Computed values

crystal, system, method, remark, "E(+2/+1) − E_v, orthorhombic HfO₂ [eV]", "E(+1/0) − E_v, orthorhombic HfO₂ [eV]"
V_O carrying 2 extra H atoms near the amorphous SiO₂/orthorhombic HfO₂(100) interface, located 0.7 Å inside the orthorhombic HfO₂ layer from interface 1, TASK, one site in one model; a metastable level in HSE06; the same calculation in HSE06 missed its lab check, 4.47, 3.34